Simulation summary

Crystal  Symmetry  System  experimental value  Theory  Remark  Result
Sn2SbBr  P-6m2, hexagonal  on the lattice of Sn2SbCl  -  DFT-LDA  doubtful: differences from other cells or methods may come from unequal k-meshes, smearings or other settings  bulk modulus 55 GPa
VO2  Imma  -  V2O4 (P21/c): formation enthalpy = -342 kcal/mol (298 K)  DFT (PBE)  -  formation energy -2.39 eV atom⁻¹
AlGa5As6  P31m, trigonal  -  -  HSE06@PBE  -  calculated E_gap 1.36 eV
RbSr2AsBr2  P-6m2, hexagonal  -  -  DFT (r2SCAN)  -  bulk modulus 25 GPa
CaPbHf2O6  P4mm  -  -  DFT (PBEsol)  -  unit-cell edge length a 4.064 Å; lattice constant c 8.358 Å; crystallographic density Dx 8.425 g/cm³; mean nearest-neighbor separation 2.112 Å
Mg2TiSiO6  R3  -0.8% biaxial strain in the (10-10) plane  -  DFT (PBE)  -  strain-induced change in total energy 1.448 meV atom⁻¹; average in-plane stress (σxx + σyy)/2 (tensile > 0) -2.672 GPa
TiReS3Se  P3m1, trigonal  -  -  PBE+D3(BJ)  doubtful  N(E) within ~0.4 eV of EF 0.545 states/eV per atom; spin polarization around the Fermi energy 14.26 %
NbTe2  -  two-dimensional structure, +2.4% biaxial strain in its plane  -  DFT (PBE)  -  N(E) within ~0.2 eV of EF 1.034 states/eV per atom; strain-induced change in total energy 11.56 meV atom⁻¹; avg. in-plane σ2D (tension > 0) 1.896 N/m
BiMn2ScO6  R3, rhombohedral  -  -  DFT (r2SCAN)  -  net spin moment 0.80 μB per atom
InB5N6  Cm  -  -  rev-vdW-DF2  doubtful  harmonic mean of the directional hole effective masses 0.987 m₀
BiSbTe2  P3m1, trigonal  -1.2% biaxial strain in the (0001) plane  -  MACE-MPA-0+D3(BJ) (machine-learned potential)  -  min. optical phonon freq. at Γ (imag. as negative) 20.91 cm⁻¹
MgZn5O6  R3  +2% biaxial strain in the (0001) plane, other dimensions held  -  rigid-ion Morse (force field)  -  strain-induced change in total energy 9.390 meV atom⁻¹; average in-plane stress (σxx + σyy)/2 (tensile > 0) 6.118 GPa
CdInAlO4  R3m, rhombohedral  at 6 GPa  -  DFT (PBE)  -  calculated E_gap 1.05 eV
LaNi4Zn  P-6m2  -  -  optB88-vdW  doubtful: it includes the strain energy of another functional's geometry  formation energy -0.36 eV atom⁻¹
RuCoNi2  P-6m2, hexagonal  -  -  DFT (PBEsol)  -  N(E) within ~0.2 eV of EF 1.382 states/eV per atom; average band velocity magnitude at EF 2.504 10⁵ m/s; spin polarization around the Fermi energy -35.99 %; largest on-site spin moment 1.733 μ_B; directionally averaged bare plasma frequency 5.791 eV; ħω_p,ab 6.248 eV
Ge2InGaTe5  P3m1  at 3 GPa  -  DFT-LDA  -  density of states at the Fermi level 0.376 states/eV per atom